Simulation summary

* α-AlF3(01-12), six-coordinated site, reaction Al* + F* + Sn(acac)2(g) → Al(acac)* + SnF(acac)(g) at a top Al atom (originally bonded to 6 F), 1.92 nm² surface cell: r2SCAN+rVV10 (remark: not checked against measurements) reaction energy of the ligand's uptake -1.48 eV
* LaCl3 surface with (10-10) orientation, reaction La* + N2H4(g) → La(N2H4)* at a top La atom (originally bonded to 8 Cl), 1.96 nm² surface cell: rev-vdW-DF2//r2SCAN+rVV10 (remark: not checked against measurements) reaction energy of the ligand's uptake -1.17 eV
* m-HfO2(-111) fluorinated to 18.3 F per nm², reaction Hf(C2H5)2* + F* + C2H6(g) → Hf(C2H5)3* + HF(g) at a top Hf atom (originally bonded to 6 F; already out on the surface, 6.3 Å from its lattice site), with surface reconstruction, 1.31 nm² surface cell: rev-vdW-DF2//r2SCAN+rVV10 (remark: not checked against measurements; the surface has many rebuilt forms, and lower ones may exist; the surface is metastable, as it has a lower form) reaction energy of the ligand's uptake 2.56 eV
* CaF2 surface with (111) orientation, reaction Ca(OCH3)* + F* + CH3OH(g) → Ca(OCH3)2* + HF(g) at a top Ca atom (originally bonded to 7 F), 1.52 nm² surface cell: rev-vdW-DF2//r2SCAN+rVV10 (remark: not checked against measurements) reaction energy of the ligand's uptake 0.75 eV
* fluorinated α-Al2O3(0001) with 15.3 F/nm², reaction Al(CH3COO)2* + F* + CH3COOH(g) → Al(CH3COO)3* + HF(g) at a top Al atom (originally bonded to 3 O and 3 F), 1.37 nm² surface cell: r2SCAN+rVV10 (remark: not checked against measurements) reaction energy of the ligand's uptake -0.12 eV
* SnF4(001), reaction Sn(NH2)3* + F* + NH3(g) → Sn(NH2)4* + HF(g) at a top Sn atom (originally bonded to 6 F), 1.65 nm² cell: r2SCAN+rVV10 (remark: not checked against measurements; a state may be metastable) reaction energy of the ligand's uptake 0.12 eV
* MnCl2(10-14), reaction Mn(C2H5)* + Cl* + C2H6(g) → Mn(C2H5)2* + HCl(g) at a top Mn atom (originally bonded to 5 Cl), 1.58 nm² cell: ωB97M-V//r2SCAN+rVV10 (remark: not checked against measurements; a state may be metastable) reaction energy of the ligand's uptake 2.73 eV
* fluorinated (111) surface of cubic bixbyite Y2O3, 3.1 F atoms/nm², reaction Y* + PMe3(g) → Y(PMe3)* at a top Y atom (originally bonded to 3 O and 3 F), 1.94 nm² surface cell: rev-vdW-DF2//r2SCAN+rVV10 (remark: not checked against measurements; a state may be metastable) reaction energy of the ligand's uptake -0.63 eV
* NiCl2(10-14) with an extra NiCl2 formula unit, reaction Ni* + en(g) → Ni(en)* (en = ethylenediamine) at the added Ni atom (originally bonded to 4 Cl), 1.44 nm² surface cell: r2SCAN+rVV10 (remark: not checked against measurements) reaction energy of the ligand's uptake -2.99 eV
* Cl-terminated m-HfO2(-111) (9.2 Cl nm⁻²), reaction Hf(CNCH3)* + CNCH3(g) → Hf(CNCH3)2* at a top Hf atom (originally bonded to 4 O and 3 Cl), 1.31 nm² surface cell: HSE06-D3(BJ)//r2SCAN+rVV10 (remark: not checked against measurements; a state may be metastable; includes the strain of a crowded layer; may include a rearrangement of the surface) reaction energy of the ligand's uptake -0.91 eV
* HfOF2 in amorphous form, reaction HfI3* + F* + SiI4(g) → HfI4* + SiFI3(g) at a top Hf atom (originally bonded to 6 F), 1.39 nm² surface cell: r2SCAN+rVV10 (remark: not checked against measurements; a state may be metastable; one site of one small amorphous model) reaction energy of the ligand's uptake 0.21 eV
* bare rutile TiO2(110), reaction Ti(tfac)2* + Htfac(g) → Ti(tfac)3* + H* (on O) (tfac = trifluoroacetylacetonate) at a top Ti atom (originally bonded to 5 O), 1.15 nm² cell: rev-vdW-DF2//r2SCAN+rVV10 (remark: not checked against measurements; a state may be metastable; crowded by its periodic images; sensitive to the slab's thickness) reaction energy of the ligand's uptake -0.52 eV